Simulation summary

PdGeO4 (C2/m, No. 12), Pd interstitial (Pd_{i}) / r2SCAN+rVV10 with HSE06 band edges (remark: further charges may be stable) / unpaired electrons (charge +4): 0.00 / unpaired electrons (charge +3): 1 / unpaired electrons (charge +2): 2 / unpaired electrons (charge +1): 1
Ag2InGaO4 (P-3m1, No. 164), Mg substituting for In (MgIn) / r2SCAN with HSE06 band edges / transition level above valence band (0/-1): 0.16 eV / transition level below conduction band (0/-1): 1.59 eV
SrCa2Te3 (Immm, No. 71), Li substituting for Sr (LiSr), growth conditions most conducive to defect formation / r2SCAN+rVV10 with HSE06 band edges (remark: further charges may be stable) / formation energy with Fermi level at valence band top (charge +1): 1.45 eV / formation energy with Fermi level at valence band top (charge 0): 1.05 eV / formation energy with Fermi level at valence band top (charge -1): 1.18 eV
Mg4TiN4 (P-1), (-221) surface, ending in MgN (out of Mg4TiN4) over Mg3TiN3 (out of Mg4TiN4) and Mg4TiN4, from the bulk band edges / DFT-r2SCAN / ionization potential: 4.66 eV